r2SCAN + transition-state theory gives interstitial H in amorphous InGaZnO4 of low density (5.53 g/cm³) (168-atom sample no. 5) (remark: a learned potential made the glass; the activation energy is too high, to judge by measurements) a log10 D (cm²/s) at 100 °C, q = +1 of -20.4.
HSE06 (relaxed in HSE06) + transition-state theory with r2SCAN prefactors gives H_i in a-In-Ga-O (In:Ga = 1:1) (180-atom supercell, sample 5) (remark: a learned potential made the glass; the activation energy is too high, to judge by measurements) a log10 D (cm²/s) at 100 °C, q = +1 of -17.9, a log10 D (cm²/s) at 200 °C, q = +1 of -14.2, a log10 D (cm²/s) at 300 °C, q = +1 of -11.8 and a log10 D (cm²/s) at 400 °C, q = +1 of -10.2.
DD-PBE0 + transition-state theory with r2SCAN prefactors predicts that interstitial H in amorphous Ga-Zn oxide (Ga:Zn = 1:2) (156-atom sample no. 3) (remark: a learned potential made the glass; the activation energy is too high, to judge by measurements) has a common logarithm of the defect's effective diffusion coefficient in cm² s⁻¹, 100 °C, EF = EC, trapping at charge -1 included of -19.7 and a common logarithm of the defect's effective diffusion coefficient in cm² s⁻¹, 200 °C, EF = EC, trapping at charge -1 included of -15.8.
HSE06 (relaxed in HSE06) + transition-state theory with r2SCAN prefactors gives interstitial H in amorphous Sn-Zn oxide (Sn:Zn = 1:2) (154-atom sample no. 6) (remark: a learned potential made the glass; the activation energy is too high, to judge by measurements on In-Ga-Zn oxides; the highest saddle's energy is only estimated) a log10 D (cm²/s) at 100 °C, q = +1 of -16.8, a log10 D (cm²/s) at 200 °C, q = +1 of -13.5, a log10 D (cm²/s) at 300 °C, q = +1 of -11.3 and a log10 D (cm²/s) at 400 °C, q = +1 of -9.8.